Within DFT (r2SCAN), O3 Sr1 Tc1 (space group Pm-3m, no. 221) is found to have a crystal density of 6.24 g/cc, a ΔE vs. competing phases of 10 meV/atom and an atomization energy per atom of 5.73 eV per atom.
CsCo2Se2 (space group I4/mmm) was studied in DFT (r2SCAN), where its crystal density equals 5.81 g/cc.
LiFe2F6 (space group P42nm) was studied in r²SCAN+U, where its crystal density equals 3.82 g/cc and its ΔE vs. competing phases equals -12 meV/atom.
As2 Fe2 Sr1 (space group I4/mmm, no. 139) was studied in DFT (r2SCAN), where its crystal density equals 5.80 g/cc, its ΔE vs. competing phases equals -72 meV/atom, its atomization energy per atom equals 4.02 eV per atom and its density of states at the Fermi level equals 0.08 per eV per atom. Experiment gives it a density of 6.098 g/cm³ (ThCr2Si2 type, single crystal, 250 K, single-crystal x-ray diffraction).
Within r²SCAN+U, Cl6 Cr2 Mn1 (space group P42/mmc, no. 131) is found to have a crystal density of 2.32 g/cc and a ΔE vs. competing phases of 173 meV/atom.
Within r²SCAN+U, LaCoMnO6 (space group P312) is found to have a crystal density of 5.35 g/cc and a ΔE vs. competing phases of 86 meV/atom.
Co1 Fe3 O6 (space group C2, no. 5) was studied in r²SCAN+U, where its crystal density equals 5.33 g/cc and its ΔE vs. competing phases equals 41 meV/atom.
O1 Ra4 Sb2 (space group I4mm, no. 107) was studied in r²SCAN+rVV10, where its crystal density equals 7.03 g/cc, its ΔE vs. competing phases equals -65 meV/atom and its atomization energy per atom equals 3.81 eV per atom.